DFT results

cubic diamond (C), substitutional Er dopant | G₀W₀@r2SCAN + r2SCAN relaxation energies (remark: not converged with the cell's size; an unsure finite-size correction; the host's gap may be too narrow; a doubtful quasiparticle; not checked against measurements; 4f levels left out) | (2+/+) level relative to the valence band maximum 0.49 eV
cubic SrTiO3, Mo interstitial | r2SCAN with HSE06 band edges (remark: a lower state may be missing; less sure for a partly filled d or f shell; an unsure finite-size correction; the host's gap is unsure) | (6+/5+) level relative to the valence band maximum 1.67 eV | (6+/5+) level's depth below the conduction band minimum 1.66 eV
sapphire (Al2O3), Ag-for-Al substitution | DD-RSH-CAM (remark: less sure for a partly filled d or f shell; the host's gap may be too wide) | (-/2-) level relative to the valence band maximum 4.81 eV | (-/2-) level's depth below the conduction band minimum 5.17 eV
rutile TiO2 (P42/mnm, no. 136), Pt-for-Ti substitution | DD-RSH-CAM (remark: spin-orbit coupling matters here, and is left out; less sure for a partly filled d or f shell) | (0/-) level relative to the valence band maximum 3.14 eV | (0/-) level's depth below the conduction band minimum 0.93 eV | (-/2-) level relative to the valence band maximum 3.57 eV | (-/2-) level's depth below the conduction band minimum 0.50 eV
monoclinic ZrO2 (P21/c, no. 14), N interstitial, most stable geometry for each charge state | DD-r2SCAN (remark: not checked against measurements) | (+/-) level relative to the valence band maximum 2.88 eV | ∂(ε(+1/-1) − E_VBM)/∂P 17 meV/GPa | pressure coefficient of E_C − ε(+1/-1) -15 meV/GPa
3R-MoS2, Ru interstitial | DD-RSH-CAM (remark: a lower state may be missing; less sure for a partly filled d or f shell; a charge may not be stable; this method missed its lab check) | (2+/+) level relative to the valence band maximum 0.45 eV | (2+/+) level's depth below the conduction band minimum 0.93 eV | (+/0) level relative to the valence band maximum 0.63 eV | (+/0) level's depth below the conduction band minimum 0.75 eV | (0/-) level relative to the valence band maximum 1.16 eV | (0/-) level's depth below the conduction band minimum 0.22 eV
InP, Si-for-P substitution, most stable geometry for each charge state | DD-r2SCAN | (0/-) level relative to the valence band maximum 0.22 eV | ∂(ε(0/-1) − E_VBM)/∂P -3 meV/GPa | pressure coefficient of E_C − ε(0/-1) 90 meV/GPa [experiment: InP (F-43m): defect level above the valence band 31 meV (for Si, acceptor, approximate, deduced from luminescence)]
β-Ga2O3, Cr-for-Ga substitution, 4i lattice site, nearest-neighbour shell of 6 O atoms, mean separation 2.00 Å | DD-RSH-CAM (remark: less sure for a partly filled d or f shell; the carriers may be the host's own; a charge may not be stable; the host's gap may be too wide; this method missed its lab check) | (3+/2+) level relative to the valence band maximum 0.59 eV | (3+/2+) level's depth below the conduction band minimum 5.15 eV
Co at the Pd site of monolayer PdSe2 in the pentagonal phase (free-standing) | dielectric-dependent range-separated hybrid r2SCAN (remark: such values missed their lab check) | (+/0) level relative to the valence band maximum 0.21 eV | (+/0) level's depth below the conduction band minimum 2.60 eV | defect level ε(+1/0) with respect to the vacuum level -6.09 eV | (0/-) level relative to the valence band maximum 2.54 eV | (0/-) level's depth below the conduction band minimum 0.27 eV | defect level ε(0/-1) with respect to the vacuum level -3.76 eV
monoclinic HfO2, Se-for-O substitution, O site in a shell of 3 Hf, mean radius 2.08 Å, charge states 0 and -1 with net moments of 0 μB and 1 μB respectively | DFT-HSE06 | (0/-) level relative to the valence band maximum 5.52 eV | (0/-) level's depth below the conduction band minimum 0.20 eV
orthorhombic Si2ON2 (Cmc21, no. 36), Sb-for-Si substitution | r2SCAN with HSE06 band edges (remark: an unsure finite-size correction; the host's gap may be too narrow; this method missed its lab check) | (-/3-) level relative to the valence band maximum 5.71 eV | (-/3-) level's depth below the conduction band minimum 0.90 eV
cubic BN (F-43m, no. 216), C-for-N substitution, most stable geometry for each charge state | DD-r2SCAN (remark: not checked against measurements) | (0/-) level relative to the valence band maximum 1.38 eV | ∂(ε(0/-1) − E_VBM)/∂P 0 meV/GPa | pressure coefficient of E_C − ε(0/-1) 4 meV/GPa
FeSi-type RuSi, Zn interstitial | DD-RSH-CAM (remark: an unsure finite-size correction; a lower state may be missing; spin-orbit coupling matters here, and is left out; a less sure level; a charge may not be stable; this method missed its lab check) | (2+/+) level relative to the valence band maximum 0.18 eV | (2+/+) level's depth below the conduction band minimum 0.29 eV | (+/0) level relative to the valence band maximum 0.26 eV | (+/0) level's depth below the conduction band minimum 0.21 eV
alpha-Si3N4 (P31c), Cd on Si's site, on the 6c site with 4 N neighbours at a mean 1.73 Å | r2SCAN with HSE06 band edges + a polaron self-interaction correction (remark: a charge may not be stable; the host's gap may be too narrow) | (-/2-) level relative to the valence band maximum 1.85 eV | (-/2-) level's depth below the conduction band minimum 4.28 eV
W on an inner site of N in free-standing monolayer WSi2N4 | rev-vdW-DF2 (remark: such values missed their lab check) | (-/2-) level relative to the valence band maximum 2.97 eV | (-/2-) level's depth below the conduction band minimum -0.89 eV | defect level ε(-1/-2) with respect to the vacuum level -2.38 eV
amorphous AlN with one added Cu atom, averaged over the lowest-energy site in each cell | DD-PBE0 on r2SCAN geometries (remark: not checked against measurements; a learned potential made the glass; a charge between them is left out, as it didn't stay on the guest) | (+/-) level relative to the valence band maximum 2.90 eV